Computed values

reaction Al(acac)I2* → AlI2* + acac* on Al/Cu-terminated θ-CuAl2(101), acac: acetylacetonate by harmonic transition-state theory on optB88-vdW//rev-vdW-DF2 (remark: the same calculation in rev-vdW-DF2 missed its lab check on barriers; the path may rise further; only an estimate, as no saddle converged) → log10 of the forward rate constant in s⁻¹ (200 °C) 12.3, log10 of the forward rate constant in s⁻¹ (300 °C) 12.8, log10 of the forward rate constant in s⁻¹ (400 °C) 13.1, log10 of the reaction probability per collision from the gas (300 °C) 0.0
elementary step CH3OH* → CH2OH* + H* on EtCp-covered Rh(211) (1.7 EtCp nm⁻²), slab area 1.78 × 10⁻¹⁴ cm² per cell by harmonic transition-state theory on rev-vdW-DF2 (remark: this method missed its lab check on clean surfaces' barriers) → log10 of the forward rate constant in s⁻¹ (200 °C) 7.6, log10 of the forward rate constant in s⁻¹ (300 °C) 8.3, log10 of the forward rate constant in s⁻¹ (400 °C) 8.8, log10 of the backward rate constant in s⁻¹ (300 °C, per site at unit coverages) 5.7
AlClI2* → AlI2* + Cl* on D0₂₃-ZrAl3(110), Al-terminated by harmonic transition-state theory on rev-vdW-DF2 (remark: this method missed its lab check on barriers) → log10 of the forward rate constant in s⁻¹ (200 °C) 11.7, log10 of the forward rate constant in s⁻¹ (300 °C) 11.9, log10 of the forward rate constant in s⁻¹ (400 °C) 12.0, log10 of the backward rate constant in s⁻¹ (300 °C, per site at unit coverages) 10.9, log10 of the reaction probability per collision from the gas (300 °C) 0.0
reaction Al(dmap)Cl2* → Al(dmap)Cl* + Cl* on Al/Cu-terminated η2-CuAl(001) (axes b < c < a), dmap: 1-dimethylamino-2-propoxide by harmonic transition-state theory on RPBE//rev-vdW-DF2 → log10 of the forward rate constant in s⁻¹ (200 °C) 11.0, log10 of the forward rate constant in s⁻¹ (300 °C) 11.3, log10 of the forward rate constant in s⁻¹ (400 °C) 11.5, log10 of the backward rate constant in s⁻¹ (300 °C, per site at unit coverages) 7.1, log10 of the reaction probability per collision from the gas (300 °C) -4.2
reaction IrO(EtCp)* → Ir(EtCp)* + O* on Ir(100) by harmonic transition-state theory on optB88-vdW//rev-vdW-DF2 (remark: the same calculation in rev-vdW-DF2 missed its lab check on barriers; an adsorbate's ring lies on the surface, and has nearly left its metal) → log10 of the forward rate constant in s⁻¹ (200 °C) 6.9, log10 of the forward rate constant in s⁻¹ (300 °C) 7.9, log10 of the forward rate constant in s⁻¹ (400 °C) 8.6
the reaction Hf(NH2)Cp2* → Hf(NH2)(Cp)* + (Cp)* on Hf/N-terminated HfN(100) by harmonic transition-state theory on r2SCAN+rVV10//rev-vdW-DF2 (remark: the same calculation in rev-vdW-DF2 missed its lab check on barriers) → log10 of the forward rate constant in s⁻¹ (200 °C) 11.4, log10 of the forward rate constant in s⁻¹ (300 °C) 11.7, log10 of the forward rate constant in s⁻¹ (400 °C) 11.8, log10 of the backward rate constant in s⁻¹ (300 °C, per site at unit coverages) 7.0
reaction Ni(EtCp)* + H* → Ni* + EtCpH* on Ni/Si-terminated NiSi(010) (axes b < a < c), EtCpH: 1-ethylcyclopentadiene by harmonic transition-state theory on r2SCAN+rVV10//rev-vdW-DF2 (remark: the same calculation in rev-vdW-DF2 missed its lab check on barriers; the surface itself rearranges; only an estimate, as no saddle converged) → log10 of the forward rate constant in s⁻¹ (200 °C, per site at unit coverages) -13.7, log10 of the forward rate constant in s⁻¹ (300 °C, per site at unit coverages) -8.9, log10 of the forward rate constant in s⁻¹ (400 °C, per site at unit coverages) -5.5, log10 of the backward rate constant in s⁻¹ (300 °C, per site at unit coverages) -10.0
CH3CH2NCH2_ads → CH2CH2NCH2_ads + H_ads on aluminum-terminated Ni2Al3(10-11) by harmonic transition-state theory on optB88-vdW//rev-vdW-DF2 (remark: the same calculation in rev-vdW-DF2 missed its lab check on barriers) → log10 of the forward rate constant in s⁻¹ (200 °C) -4.1, log10 of the forward rate constant in s⁻¹ (300 °C) -1.2, log10 of the forward rate constant in s⁻¹ (400 °C) 0.8, log10 of the backward rate constant in s⁻¹ (300 °C, per site at unit coverages) -1.3, log10 of the reaction probability per collision from the gas (300 °C) 0.0